Crystal & Symmetry & System & Theory & Result \\
\hline
AlZr$_{3}$C$_{2}$ MAX phase & P6$_{3}$/mmc, #194 & temp. 300 K & r²SCAN & median mean free path of heat-carrying phonons 54 nm; median phonon group velocity (heat-carrying modes) 3.9 km/s; median relaxation time of heat-carrying phonons 13 ps \\
cubic BiLi$_{3}$ & Fm-3m, #225 & - & r²SCAN & maximum phonon frequency 402 cm^-1; maximum longitudinal phonon frequency at the Gamma point 317 cm^-1; mean vibrational frequency 215 cm^-1; Debye temperature from the mean lattice vibrational frequency 412 K; width of the largest phonon bandgap 51 cm^-1; ZPVE 39.9 meV per atom \\